PBEsol gives a (100) film of TiWCu (about 8 Å thick (on the ordered crystal's own axes), with Ag for the outermost Cu) a density of states within about 0.2 eV of the Fermi level of 0.913 states/eV per atom, a spin polarisation near the Fermi level of 6.85 % and a largest spin moment on one atom of 0.223 μB.